DFT results

r2SCAN molecular dynamics gives the recoil ejection of HfF from the surface of initially bare monoclinic HfO2(-111), then modified (O replaced by 2 F: 0.8 per nm²) (kick along the outward normal to the group HfF as a whole with ligands that it shared with its neighbours, which has 6 Hf-O and 2 F-Hf bonds to the surface and whose Hf lies 1.59 Å below the highest atom, 1.31 nm² cell at 0 K, one trajectory after a recoil of 22.75 eV, the departing fragment being the kicked atoms with any ligands that hung on them, less any that have broken away) (remark: may be off, as the trajectory didn't conserve energy well) an upward displacement of the departing fragment at t = 101.75 fs of 3.52 angstrom, an upward displacement of the departing fragment at t = 127.65 fs of 4.03 angstrom, an upward displacement of the departing fragment at t = 153.57 fs of 4.51 angstrom, an upward displacement of the departing fragment at t = 183.97 fs of 5.02 angstrom, an upward displacement of the departing fragment at t = 218.18 fs of 5.51 angstrom and an upward displacement of the departing fragment at t = 256.99 fs of 6.04 angstrom.
r2SCAN molecular dynamics predicts that the recoil ejection of Si(OH)2 from the surface of (0001) surface of α-quartz SiO2 bearing 9.7 geminal silanols per nm² (E_recoil = 17.04 eV applied to Si(OH)2 as a whole along the outward surface normal, 2 Si-O surface bonds, Si 1.00 Å below the topmost atom, 1.44 nm² cell, 0 K, single trajectory, desorbing fragment = kicked atoms and any ligands dragged along, minus those lost) (remark: may be off, as the trajectory didn't conserve energy well) has an upward displacement of the departing fragment at t = 7.45 fs of 0.53 angstrom, an upward displacement of the departing fragment at t = 16.48 fs of 1.07 angstrom, an upward displacement of the departing fragment at t = 26.6 fs of 1.54 angstrom, an upward displacement of the departing fragment at t = 42.45 fs of 2.01 angstrom, an upward displacement of the departing fragment at t = 72.28 fs of 2.51 angstrom and an upward displacement of the departing fragment at t = 119.58 fs of 3.01 angstrom.
r2SCAN molecular dynamics predicts that the recoil ejection of Al2Cl5 from the surface of hydroxylated α-Al2O3(0001), with 15.3 bridging OH per nm², then modified (OH replaced by Cl: 15.3 per nm²) (E_recoil = 3.395 eV applied to Al2Cl5 as a whole along the outward surface normal, 2 Al-Cl surface bonds, Al 1.71 Å below the topmost atom, 1.37 nm² cell, 0 K, single trajectory, desorbing fragment = kicked atoms and any ligands dragged along, minus those lost) has an upward displacement of the departing fragment at t = 266.04 fs of 3.51 angstrom, an upward displacement of the departing fragment at t = 317.03 fs of 4.02 angstrom, an upward displacement of the departing fragment at t = 368.03 fs of 4.50 angstrom, an upward displacement of the departing fragment at t = 425.03 fs of 5.00 angstrom, an upward displacement of the departing fragment at t = 497.03 fs of 5.52 angstrom and an upward displacement of the departing fragment at t = 617.02 fs of 6.00 angstrom.
r2SCAN molecular dynamics predicts that the recoil ejection of Si from the surface of chlorine-modified silicon (100) (starting surface: clean, p(2×2) asymmetric dimers, amount added: 10.2 atoms/nm²) (kick along the outward normal to the Si atom and not to its ligands, which has 1 Si-Si and 3 Si-Cl bonds to the surface or its ligands and lies 1.03 Å below the highest atom, 1.18 nm² cell at 0 K, one trajectory after a recoil of 4.316 eV, the departing fragment being the kicked atoms with any ligands that hung on them, less any that have broken away) has an upward displacement of the departing fragment at t = 50.89 fs of 0.52 angstrom.